crystal & symmetry & functional & calculated bandgap energy [eV] \\
\hline
ordered Cd$_{0.25}$Mg$_{0.75}$Se & Pmm2 & hybrid DFT (HSE06) & 2.90 \\